DFT results

[HSE12] KBiSTe (space group No. 160): calculated direct gap E_g,dir = 2.286 eV
[HISS] LuSeO3Cl (space group No. 62), (010) facet, film thickness 10.2 Å: calculated direct gap E_g,dir = 6.690 eV
[HLE16] scandium indium gallium nitride (ScIn2GaN4) (space group No. 12): calculated direct gap E_g,dir = 1.468 eV
[DFT-LDA] potassium lithium sulfide (KLiS) (space group No. 194), (11-20) facet, film thickness 10.4 Å: calculated direct gap E_g,dir = 2.237 eV